First-principles data

r2SCAN with HSE06 band edges gives a N atom occupying an O lattice site (NO) in tetragonal BaTiO<sub>3</sub> (Wyck. 2c, x/a = 0.5, y/b = 0, z/c = 0.52) (remark: By its imaginary polar vibration the perfect crystal would distort at 0 K, and these numbers are for the undistorted form) a (+3/+2) triple donor level above the valence band of 1.17 eV, a (+3/+2) triple donor level below the conduction band of 2.14 eV, a (0/-1) acceptor level above the valence band of 1.47 eV and a (0/-1) acceptor level below the conduction band of 1.84 eV.
PBE0 gives interstitial N complexed with a S atom occupying an O lattice site (N<sub>i</sub>–S<sub>O</sub>) in monoclinic HfO<sub>2</sub> (remark: S_O–N_i(-1) can rearrange into a lower defect; S_O–N_i(-3) may not be converged; S_O–N_i can rearrange into a lower defect; a level of S_O–N_i may be missing) a (-1/-3) transition level above the valence band of 3.97 eV.
HSE06 gives the Sn self-interstitial (Sn<sub>i</sub>) in tetragonal SrSnO<sub>3</sub> (I4/mcm, tetragonal) (remark: further charges may be stable) a (+4/+2) transition level above the valence band of 2.15 eV, a (+4/+2) transition level below the conduction band of 1.33 eV, a (+2/+1) double donor level above the valence band of 3.43 eV, a (+2/+1) double donor level below the conduction band of 0.05 eV, a (+1/0) donor level above the valence band of 3.47 eV and a (+1/0) donor level below the conduction band of 0.01 eV.
HSE06 predicts that a Sc atom occupying a Hf lattice site complexed with a La atom occupying a Zr lattice site (ScHf–LaZr) in monoclinic HfZrO<sub>4</sub> (Pc, monoclinic) (ordered alloy) has a (0/-2) transition level above the valence band of 1.27 eV and a (0/-2) transition level below the conduction band of 4.31 eV.
HSE06 gives the Sn vacancy (VSn) in monoclinic Zn<sub>2</sub>Sn<sub>2</sub>As<sub>3</sub>N (C2, monoclinic) a (+2/0) transition level above the valence band of 0.12 eV and a (+2/0) transition level below the conduction band of 0.17 eV.
r2SCAN with HSE06 band edges predicts that Mg on Sc's site in Ba2ScSbO6 (Fm-3m) (remark: further charges may be stable) has a (0/-1) acceptor level above the valence band of 0.67 eV and a (0/-1) acceptor level below the conduction band of 4.67 eV.
r2SCAN with HSE06 band edges predicts that a Ta atom occupying a Mo lattice site (TaMo) in orthorhombic RbMoO<sub>3</sub>(IO<sub>3</sub>) (Pna2<sub>1</sub>, orthorhombic) has a (0/-1) acceptor level above the valence band of 1.48 eV and a (0/-1) acceptor level below the conduction band of 2.28 eV.
r2SCAN with HSE06 band edges predicts that N vacancy in Zn2GaPN4 (I-4) (remark: further charges may be stable) has a (+3/+1) transition level above the valence band of 0.55 eV, a (+3/+1) transition level below the conduction band of 3.33 eV, a (+1/0) donor level above the valence band of 2.46 eV, a (+1/0) donor level below the conduction band of 1.42 eV, a (0/-1) acceptor level above the valence band of 3.09 eV and a (0/-1) acceptor level below the conduction band of 0.79 eV.
DD-RSH-CAM gives interstitial H in sulvanite Cu3NbS4 (P-43m) (remark: further charges may be stable) a (+1/-1) transition level above the valence band of 2.07 eV and a (+1/-1) transition level below the conduction band of 1.16 eV.
HSE06 gives a N atom occupying an O lattice site (NO) in calcite-type MgCO<sub>3</sub> (remark: further charges may be stable) a (0/-1) acceptor level above the valence band of 3.53 eV and a (0/-1) acceptor level below the conduction band of 3.63 eV.
r2SCAN with HSE06 band edges gives a Zr atom occupying a Nd lattice site (ZrNd) in tetragonal NdSF (P4/nmm, tetragonal) (remark: further charges may be stable; 4f levels left out) a (+1/0) donor level above the valence band of 2.07 eV and a (+1/0) donor level below the conduction band of 0.08 eV.
r2SCAN with HSE06 band edges predicts that Si on N's site in BeCN2 (I-4m2) has a (+3/+2) triple donor level above the valence band of 0.50 eV, a (+3/+2) triple donor level below the conduction band of 4.51 eV, a (+2/+1) double donor level above the valence band of 0.90 eV and a (+2/+1) double donor level below the conduction band of 4.11 eV.